DFT results

| compound | space group | method | result |
|---|---|---|---|
| La$_2$YCu$_6$ | #191 | r2SCAN | volume-normalised absorption cross-section of a small spherical particle in water over 400–700 nm 26 μm²/μm³; volume-normalised absorption cross-section of a small spherical particle in water over 700–1350 nm 3.0 μm²/μm³ |
| La$_4$As$_2$TeSe | #10 | r2SCAN+rVV10 | volume-normalised absorption cross-section of a small spherical particle in water over 400–700 nm 8.3 μm²/μm³; volume-normalised absorption cross-section of a small spherical particle in water over 700–1350 nm 20 μm²/μm³ |
| Zn$_2$NiIrO$_6$ | #14 | r2SCAN+U | ΔE$_{hull}$ 74 meV per atom; ρ 7.86 g cm⁻³; SOC-corrected formation energy -1.221 eV per atom |
| MgV$_2$O$_2$(PO$_4$)$_2$ | #1 | r2SCAN+U | ΔE$_{hull}$ 33 meV per atom; ρ 3.40 g cm⁻³ |
| RbMn(SO$_4$)$_2$ | #12 | r2SCAN+U | avg. spin mag. moment per Mn (own + induced) 4 μ_B |
| FeCo$_2$Al$_8$ | #71 | r2SCAN | Fe 3d electron count per atom (filled states) 7.0; barycentre of the filled part of the Fe 3d band referenced to the Fermi energy -2.24 eV; Co 3d electron count per atom (filled states) 8.1; barycentre of the filled part of the Co 3d band referenced to the Fermi energy -1.98 eV; Al 3p electron count per atom (filled states) 2.2; barycentre of the filled part of the Al 3p band referenced to the Fermi energy -4.47 eV |
| CaPt$_2$Bi$_2$ | #11 | r2SCAN+rVV10 | hyperbolic window width 0.00 eV; average interband ε₂ between 800 and 2500 nm 34 |
| Sr2BiMnSe5 | Cmc21 | r2SCAN+rVV10 | Mn–Se nearest-neighbor distance 2.39 Å; Bi–Se nearest-neighbor distance 2.73 Å; Sr–Se nearest-neighbor distance 3.12 Å |